First-principles data

Within r²SCAN+U+rVV10, Rb4Cr3Cl10 in C2 (remark: the magnetic order is undecided) is found to have a net spin moment of 0.24 μB per atom.

tetragonal Ba3CrO5 in I4/mcm was studied in r²SCAN+U, where its crystallographic density Dx equals 5.81 g/cm^3.

monoclinic Cu3(OH)2F4 in P21/c was studied in DFT (r2SCAN), where its formation energy per atom equals -1.46 eV atom⁻¹.

Within DFT (r2SCAN), monoclinic Li4UZrN4 in P2/m is found to have a crystallographic density Dx of 6.30 g/cm^3, a decomposition energy ΔEd (compound minus competing phases) of 24 meV per atom, an E_coh of 4.86 eV atom⁻¹ and a DOS at the Fermi level of 0.21 per eV per atom.

Within r²SCAN+U, orthorhombic Al2VBO6 in Pnma is found to have a computed bandgap energy of 1.95 eV.

Within DFT-PBE, niobium germanium carbide MAX phase in P63/mmc is found to have an atomic volume of 14.5 Å³/atom.

Within DFT (r2SCAN), Cs2HgCl4 in I4/mmm is found to have an ion-clamped dielectric constant (r²SCAN) of 3.14.

Within DFT (r2SCAN), tetragonal Ru2ZrSb in I4/mmm is found to have a net spin moment of 0.25 μB per atom.

orthorhombic lutetium fluoride in Pnma was studied in DFT (r2SCAN), where its crystallographic density Dx equals 8.31 g/cm^3, its decomposition energy ΔEd (compound minus competing phases) equals -1005 meV per atom and its E_coh equals 6.13 eV atom⁻¹. In the lab, LuF3 (Pnma) shows a density of 8.3 g/cm³.

Within DFT (r2SCAN), monoclinic Na2(N3)I in P21/c is found to have an atomic volume of 20.8 Å³/atom.

Within hybrid DFT (HSE06), monoclinic CsBSe3 in Cc is found to have a computed Eg (direct) of 2.76 eV.

cubic Cs2AuAs in Fm-3m was studied in DFT-PBE, where its highest magnetic moment on any atom equals 1.47 μB, its saturation magnetic polarisation Js equals 0.14 T, its abs((N_↑ − N_↓)/(N_↑ + N_↓)) at EF equals 100 % and its magnetic energy difference ΔE = E_other − EFM (lowest-energy other order) equals 23 meV per magnetic atom.